Calculated properties

Task: estimate the LDA result for GaMn2Co4Si (space group P4/mmm) (1/1 SL) (remark: doubtful: it includes the strain energy of another functional's geometry).
Answer: enthalpy of formation -0.31 eV atom⁻¹

Q: What does PET-MAD-S 1.6 (machine-learned potential) give for InAu2Zr3 (space group P4/mmm)?
A: The enthalpy of formation is -0.47 eV atom⁻¹.

Task: estimate the r2SCAN result for Ir6TiZr (space group R-3m) (2/2 SL).
Answer: near-Fermi-level density of states (DOS, window half-width ≈ 0.4 eV) 0.699 states/eV per atom

Q: What does EAM (force field) give for Pt2Mg3Ag3 (space group R-3m) (1 + 1 superlattice)?
A: The isotropic shear modulus μ (Hill approximation) is 19.87 GPa, the E_VRH is 54.68 GPa, the Voigt-Reuss-Hill Poisson ratio ν_VRH is 0.376, the aggregate compressional wave velocity V_P is 3.290 km s⁻¹, the polycrystalline shear wave velocity is 1.467 km s⁻¹ and the elastic Debye temperature θ_D is 189.1 K.

Q: What does TM give for SnNiSrGe2 (space group I4mm) (remark: doubtful: it includes the strain energy of another functional's geometry)?
A: The enthalpy of formation is -0.49 eV atom⁻¹.

Q: What does HSE06 give for A15 V3Sn (space group Pm-3n)?
A: The enthalpy of formation is -0.15 eV atom⁻¹.
Experimentally, it has a formation enthalpy of -66.9 kJ/mol (cubic, 298 K).

Q: What does LDA give for Ti8CoIr (space group P21/m) (2 + 2 superlattice) (remark: doubtful: it includes the strain energy of another functional's geometry)?
A: The enthalpy of formation is -0.31 eV atom⁻¹.

Task: estimate the LDA result for SnPbCdZnK4 (space group Cm) (remark: doubtful: it includes the strain energy of another functional's geometry).
Answer: enthalpy of formation -0.16 eV atom⁻¹

Q: What does WC give for Al2HgAgO4 (space group P-6m2) (remark: doubtful: it includes the strain energy of another functional's geometry)?
A: The enthalpy of formation is -2.03 eV atom⁻¹.

Q: What does r2SCAN give for Zn2Cu2Ge (space group P-3m1)?
A: The enthalpy of formation is 0.02 eV atom⁻¹.

Q: What does WC give for GaAg2Ba (space group R-3m) (remark: doubtful: it includes the strain energy of another functional's geometry)?
A: The enthalpy of formation is -0.26 eV atom⁻¹.

Task: estimate the vdW-DF3-opt1 result for AgPtB (space group P-6m2) (2 + 2 superlattice).
Answer: near-Fermi-level density of states (DOS, window half-width ≈ 0.4 eV) 0.305 states/eV per atom

Q: What does MS2 give for AlPtW (space group P4/nmm) (remark: doubtful: it includes the strain energy of another functional's geometry)?
A: The enthalpy of formation is -0.33 eV atom⁻¹.

Q: What does PBEsol give for V2SiGeO4 (space group R-3m) (2/2 SL) (remark: doubtful: it relaxed to a cell whose proportions differ from the given one's by over 8%)?
A: The average volume per atom is 10.3 Å3/atom.

Q: What does r2SCAN give for TiRbKCl5 (space group Pmmm) (1/1 SL)?
A: The magnetization M is 0.12 Bohr magnetons per atom.

Q: What does r2SCAN give for GaAlSc2N4 (space group Pm) (2/2 SL)?
A: The strong-absorption edge at α = 10 × 10⁴ cm⁻¹ is 4.156 eV, the spectral reflectance at 589 nm is 18.40 %, the n(589 nm) is 2.502, the 589 nm extinction coefficient is 0.000, the n(193 nm) is 2.361 and the 193 nm extinction coefficient is 1.873.